Simulation summary

crystal  space group  case  functional  density of states within about 0.4 eV of the Fermi energy [states/eV per atom]  spin polarization P close to the Fermi level [%]  highest spin magnetic moment among all atomic sites [μ_B]
Mo3VSe8  P-6m2  Vac_Mo^{0} (site 2 of 2), 36-atom host supercell  r²SCAN  0.304  1.96  1.120